Calculated properties

## triclinic Ga2AlPSb2 in P1, neutral aluminum on the gallium site (Al(Ga)) (site 3 of 4), relative to the pure elements, supercell of 36 atoms
LDA results
remark: doubtful: it includes the strain energy of another functional's geometry
defect formation enthalpy ΔH_f: -0.2 eV

## Mg6CoNiO8 in P4/mmm, neutral O vacancy (next to 5 Mg and 1 Ni), 32-atom cell, from the pure elements
PBEsol results
remark: doubtful
defect formation enthalpy ΔH_f: 5.1 eV

## tetragonal KBC4N4 in I41/a, neutral potassium vacancy (V(K)), relative to the pure elements, supercell of 40 atoms
PBEsol results
defect formation enthalpy ΔH_f: 7.0 eV

## trigonal Hf2TaSe4Te2 in P3m1, neutral selenium vacancy (V(Se)) (site 2 of 4), relative to the pure elements, supercell of 36 atoms
HSE06+D3(BJ) results
remark: doubtful: it includes the strain energy of another functional's geometry
defect formation enthalpy ΔH_f: 4.6 eV

## trigonal NbVI6 in P-31m, neutral vanadium on the iodine site, relative to the pure elements, supercell of 24 atoms
MACE-MPA-0+D3(BJ) (machine-learned potential) results
defect formation enthalpy ΔH_f: 4.0 eV

## tetragonal In10Sn4Bi in I4/m, neutral bismuth self-interstitial (Bi(i)), relative to the pure elements, supercell of 30 atoms
HSE06 results
remark: doubtful: it includes the strain energy of another functional's geometry
defect formation enthalpy ΔH_f: -0.2 eV

## BeCdZn2S4 in R3m, neutral Cd-on-Zn antisite (site 2 of 2), 32-atom cell, from the pure elements
PBEsol results
defect formation enthalpy ΔH_f: 0.6 eV

## tetragonal Sc8GeAs5 in I-4, neutral scandium vacancy (V(Sc)) (site 2 of 2), relative to the pure elements, supercell of 28 atoms
r²SCAN+SOC results
remark: doubtful: it includes the strain energy of another functional's geometry
defect formation enthalpy ΔH_f: 1.4 eV

## monoclinic ordered In0.5Ga0.5N in Cc, neutral indium vacancy (V(In)) (site 1 of 2), relative to the pure elements, supercell of 32 atoms
HSE06 results
remark: doubtful: it includes the strain energy of another functional's geometry
defect formation enthalpy ΔH_f: 6.1 eV

## monoclinic La3YNi8 in Cm, neutral nickel vacancy (V(Ni)) (site 1 of 4), relative to the pure elements, supercell of 36 atoms
PET-OMat-S (machine-learned potential) results
defect formation enthalpy ΔH_f: 1.6 eV

## rhombohedral RuGaF6 in R-3, neutral ruthenium vacancy (V(Ru)), relative to the pure elements, supercell of 32 atoms
PBEsol results
defect formation enthalpy ΔH_f: 1.9 eV

## Hf2TiSi2 in P4/mbm, neutral Ti-on-Hf antisite, 30-atom cell, from the pure elements
r²SCAN results
defect formation enthalpy ΔH_f: 0.3 eV

## Ti5NbCN5 in P3m1, neutral N-on-C antisite, 48-atom cell, from the pure elements
PBEsol results
defect formation enthalpy ΔH_f: -1.9 eV

## trigonal SnPt3SSe7 in P3m1, neutral platinum vacancy (V(Pt)) (site 1 of 3), relative to the pure elements, supercell of 36 atoms
r²SCAN results
remark: doubtful: it includes the strain energy of another functional's geometry
defect formation enthalpy ΔH_f: 3.5 eV

## CrIn2Se4 in Imma, neutral Cr-on-In antisite (6-fold site), 28-atom cell, from the pure elements
PBEsol results
defect formation enthalpy ΔH_f: 0.1 eV

## tetragonal Ca2PdZn3Al4 in P-4m2, neutral zinc on the aluminum site (Zn(Al)) (site 3 of 3), relative to the pure elements, supercell of 30 atoms
r²SCAN+SOC results
remark: doubtful: it includes the strain energy of another functional's geometry
defect formation enthalpy ΔH_f: 0.3 eV

## rhombohedral Nb3Mo3AgAl in R3, neutral silver vacancy (V(Ag)), relative to the pure elements, supercell of 32 atoms
PBEsol results
defect formation enthalpy ΔH_f: 2.2 eV

## orthorhombic In2Ga5P2As5 in Imm2, neutral arsenic vacancy (V(As)) (site 3 of 5), relative to the pure elements, supercell of 28 atoms
PBEsol results
defect formation enthalpy ΔH_f: 2.5 eV

## monoclinic CdZn5S5Se in Cm, neutral sulfur vacancy (V(S)) (site 5 of 5), relative to the pure elements, supercell of 36 atoms
r²SCAN+D4 results
defect formation enthalpy ΔH_f: 3.8 eV

## trigonal Ta4MoSi3C8 in P3m1, neutral carbon vacancy (V(C)) (site 4 of 8), relative to the pure elements, supercell of 48 atoms
HSE06 results
remark: doubtful: it includes the strain energy of another functional's geometry
defect formation enthalpy ΔH_f: 0.9 eV

## tetragonal La2Zn4Ga3Sn in P-4m2, neutral zinc self-interstitial (Zn(i)), relative to the pure elements, supercell of 30 atoms
r²SCAN results
defect formation enthalpy ΔH_f: 2.2 eV

## trigonal InGa2TeSe2 in P3m1, neutral gallium vacancy (V(Ga)) (next to 1 In and 3 Te), relative to the pure elements, supercell of 48 atoms
MS0 results
remark: doubtful: it includes the strain energy of another functional's geometry
defect formation enthalpy ΔH_f: 2.0 eV

## monoclinic CaMg2Cu2 in C2/m, neutral boron interstitial (B(i)), relative to the pure elements, supercell of 45 atoms
PBEsol results
defect formation enthalpy ΔH_f: 1.3 eV

## tetragonal VCoPt14 in P4/mmm, neutral boron interstitial (B(i)), relative to the pure elements, supercell of 32 atoms
MACE-MPA-0 (machine-learned potential) results
defect formation enthalpy ΔH_f: 0.0 eV